First-principles data

Formula & Symmetry & Case & Method & Average cell edge a reduced to the host unit cell [Å] \\
\hline
tungsten (W) & Im-3m, #229 & ordered alloy with Ti on 1 of 16 W sites, uncharged W$_{15}$Ti ordered cell, symmetry Pm-3m & RPBE & 3.193 \\